## orthorhombic La3AuN [Pnma, No. 62]
r2SCAN+rVV10 results
formation energy: -1.0 eV per atom

## potassium Kurrol's salt (KPO3) [P2_1/c, No. 14]
DFT (r2SCAN) results
calculated smallest direct band-gap energy Eg,dir: 5.89 eV

## monoclinic C12H18Au2CuN6 [P2_1, No. 4]
hybrid DFT (HSE06) results
calculated smallest direct band-gap energy Eg,dir: 3.25 eV
bandgap calculated with spin–orbit coupling (SOC): 3.20 eV

## monoclinic BaSe2F10 [C2/c, No. 15]
r2SCAN+rVV10 results
elastic tensor component C46: 3.8 GPa